- Y₂Ru₂Si₂B (C2/m): r2SCAN meta-GGA Fermi-level DOS projected onto Y 4d orbitals (per eV per Y atom) 0.53, Fermi-level DOS projected onto Ru 4d orbitals (per eV per Ru atom) 0.35, Fermi-level DOS projected onto Si 3p orbitals (per eV per Si atom) 0.14, Fermi-level DOS projected onto B 2p orbitals (per eV per B atom) 0.16
- Sc2CSb (R-3m): r2SCAN meta-GGA Fermi-level DOS projected onto Sc 3d orbitals (per eV per Sc atom) 0.37, Fermi-level DOS projected onto C 2p orbitals (per eV per C atom) 0.014, Fermi-level DOS projected onto Sb 5s orbitals (per eV per Sb atom) 0.010, Fermi-level DOS projected onto Sb 5p orbitals (per eV per Sb atom) 0.26
- Ta₂Nb₂C₃ (C2/m): r2SCAN meta-GGA Fermi-level DOS projected onto Ta 5d orbitals (per eV per Ta atom) 0.39, Fermi-level DOS projected onto Nb 4d orbitals (per eV per Nb atom) 0.68, Fermi-level DOS projected onto C 2p orbitals (per eV per C atom) 0.091
- ZrRhSn (P6̄2m): r2SCAN meta-GGA Fermi-level DOS projected onto Zr 4d orbitals (per eV per Zr atom) 0.29, Fermi-level DOS projected onto Rh 4d orbitals (per eV per Rh atom) 0.17, Fermi-level DOS projected onto Sn 5s orbitals (per eV per Sn atom) 0.010, Fermi-level DOS projected onto Sn 5p orbitals (per eV per Sn atom) 0.098
- Ca₅Ag₂Ge (I4/mcm): r2SCAN meta-GGA Fermi-level DOS projected onto Ca 3d orbitals (per eV per Ca atom) 0.33, Fermi-level DOS projected onto Ag 4d orbitals (per eV per Ag atom) 0.022, Fermi-level DOS projected onto Ge 4s orbitals (per eV per Ge atom) 0.013, Fermi-level DOS projected onto Ge 4p orbitals (per eV per Ge atom) 0.37
- Zr2AuGa2 (P4/mbm): r2SCAN meta-GGA Fermi-level DOS projected onto Zr 4d orbitals (per eV per Zr atom) 0.48, Fermi-level DOS projected onto Au 5d orbitals (per eV per Au atom) 0.096, Fermi-level DOS projected onto Ga 4s orbitals (per eV per Ga atom) 0.018, Fermi-level DOS projected onto Ga 4p orbitals (per eV per Ga atom) 0.13
- Ti₅TaIn₄ (P4/mmm): r2SCAN meta-GGA Fermi-level DOS projected onto Ti 3d orbitals (per eV per Ti atom) 0.92, Fermi-level DOS projected onto Ta 5d orbitals (per eV per Ta atom) 0.70, Fermi-level DOS projected onto In 5s orbitals (per eV per In atom) 0.012, Fermi-level DOS projected onto In 5p orbitals (per eV per In atom) 0.17
- GdSiI (P3̄m1): r2SCAN+rVV10 Fermi-level DOS projected onto Gd 5d orbitals (per eV per Gd atom) 0.37, Fermi-level DOS projected onto Gd 4f orbitals (per eV per Gd atom) 0.052, Fermi-level DOS projected onto Si 3p orbitals (per eV per Si atom) 0.20, Fermi-level DOS projected onto I 5p orbitals (per eV per I atom) 0.057
- Ag₇Au₅ (Pmm2): r2SCAN meta-GGA Fermi-level DOS projected onto Ag 4d orbitals (per eV per Ag atom) 0.039, Fermi-level DOS projected onto Au 5d orbitals (per eV per Au atom) 0.085
- Rh₅Zn₄Ge (P4/mmm): r2SCAN meta-GGA Fermi-level DOS projected onto Rh 4d orbitals (per eV per Rh atom) 0.47, Fermi-level DOS projected onto Zn 3d orbitals (per eV per Zn atom) 0.016, Fermi-level DOS projected onto Ge 4s orbitals (per eV per Ge atom) 0.12, Fermi-level DOS projected onto Ge 4p orbitals (per eV per Ge atom) 0.11
- Ba₂Cu₁₅Zn₂ (R3̄m): r2SCAN meta-GGA Fermi-level DOS projected onto Ba 5d orbitals (per eV per Ba atom) 0.60, Fermi-level DOS projected onto Cu 3d orbitals (per eV per Cu atom) 0.086, Fermi-level DOS projected onto Zn 3d orbitals (per eV per Zn atom) 0.006
- ZrCu4ZnAl2 (R-3m): r2SCAN meta-GGA Fermi-level DOS projected onto Zr 4d orbitals (per eV per Zr atom) 1.12, Fermi-level DOS projected onto Cu 3d orbitals (per eV per Cu atom) 0.11, Fermi-level DOS projected onto Zn 3d orbitals (per eV per Zn atom) 0.010, Fermi-level DOS projected onto Al 3p orbitals (per eV per Al atom) 0.40
- ScMn₂Si₂ (I4/mmm): r2SCAN meta-GGA Fermi-level DOS projected onto Sc 3d orbitals (per eV per Sc atom) 0.39, Fermi-level DOS projected onto Mn 3d orbitals (per eV per Mn atom) 0.57, Fermi-level DOS projected onto Si 3p orbitals (per eV per Si atom) 0.11
- Cu₂PtSn (Pmmn): r2SCAN meta-GGA Fermi-level DOS projected onto Cu 3d orbitals (per eV per Cu atom) 0.12, Fermi-level DOS projected onto Pt 5d orbitals (per eV per Pt atom) 0.30, Fermi-level DOS projected onto Sn 5s orbitals (per eV per Sn atom) 0.12, Fermi-level DOS projected onto Sn 5p orbitals (per eV per Sn atom) 0.44
- SrMgPtAg (R3m): r2SCAN meta-GGA Fermi-level DOS projected onto Sr 4d orbitals (per eV per Sr atom) 0.38, Fermi-level DOS projected onto Pt 5d orbitals (per eV per Pt atom) 0.15, Fermi-level DOS projected onto Ag 4d orbitals (per eV per Ag atom) 0.022
- Cu₉Fe₉S₁₆ (P4̄2m): r2SCAN meta-GGA Fermi-level DOS projected onto Cu 3d orbitals (per eV per Cu atom) 0.072, Fermi-level DOS projected onto Fe 3d orbitals (per eV per Fe atom) 0.72, Fermi-level DOS projected onto S 3p orbitals (per eV per S atom) 0.10
- Mg₃Rh₃Sb (R3̄m): r2SCAN meta-GGA Fermi-level DOS projected onto Rh 4d orbitals (per eV per Rh atom) 0.57, Fermi-level DOS projected onto Sb 5s orbitals (per eV per Sb atom) 0.079, Fermi-level DOS projected onto Sb 5p orbitals (per eV per Sb atom) 0.33
- Hf4CuIn (P4/mmm): r2SCAN meta-GGA Fermi-level DOS projected onto Hf 5d orbitals (per eV per Hf atom) 0.67, Fermi-level DOS projected onto Cu 3d orbitals (per eV per Cu atom) 0.089, Fermi-level DOS projected onto In 5s orbitals (per eV per In atom) 0.066, Fermi-level DOS projected onto In 5p orbitals (per eV per In atom) 0.42
- Rb₃Cr₂SnBr₉ (P3̄m1): r2SCAN+U+rVV10 Fermi-level DOS projected onto Cr 3d orbitals (per eV per Cr atom) 0.43, Fermi-level DOS projected onto Sn 5s orbitals (per eV per Sn atom) 0.037, Fermi-level DOS projected onto Sn 5p orbitals (per eV per Sn atom) 0.059, Fermi-level DOS projected onto Br 4p orbitals (per eV per Br atom) 0.036
- Zr₃Cu₄Ga₂ (C2/m): r2SCAN meta-GGA Fermi-level DOS projected onto Zr 4d orbitals (per eV per Zr atom) 1.16, Fermi-level DOS projected onto Cu 3d orbitals (per eV per Cu atom) 0.16, Fermi-level DOS projected onto Ga 4s orbitals (per eV per Ga atom) 0.011, Fermi-level DOS projected onto Ga 4p orbitals (per eV per Ga atom) 0.33
- Ca₆Ge₅N₂ (Pmmn): r2SCAN meta-GGA Fermi-level DOS projected onto Ca 3d orbitals (per eV per Ca atom) 0.093, Fermi-level DOS projected onto Ge 4s orbitals (per eV per Ge atom) 0.003, Fermi-level DOS projected onto Ge 4p orbitals (per eV per Ge atom) 0.14, Fermi-level DOS projected onto N 2p orbitals (per eV per N atom) 0.049
- FePd₅Au₄ (P4/mmm): r2SCAN meta-GGA Fermi-level DOS projected onto Fe 3d orbitals (per eV per Fe atom) 0.74, Fermi-level DOS projected onto Pd 4d orbitals (per eV per Pd atom) 0.49, Fermi-level DOS projected onto Au 5d orbitals (per eV per Au atom) 0.15
- Ti₂PtGe₂ (C2/m): r2SCAN meta-GGA Fermi-level DOS projected onto Ti 3d orbitals (per eV per Ti atom) 1.05, Fermi-level DOS projected onto Pt 5d orbitals (per eV per Pt atom) 0.21, Fermi-level DOS projected onto Ge 4s orbitals (per eV per Ge atom) 0.010, Fermi-level DOS projected onto Ge 4p orbitals (per eV per Ge atom) 0.11
- YRuP (P6̄2m): r2SCAN meta-GGA Fermi-level DOS projected onto Y 4d orbitals (per eV per Y atom) 0.27, Fermi-level DOS projected onto Ru 4d orbitals (per eV per Ru atom) 0.39, Fermi-level DOS projected onto P 3p orbitals (per eV per P atom) 0.077